| Crystal | Symmetry | Method | Remark | Formation energy [eV/atom] |
|---|---|---|---|---|
| SnSiN2O | Cc | DFT-PBEsol | doubtful: it includes the strain energy of another functional's geometry | -0.96 |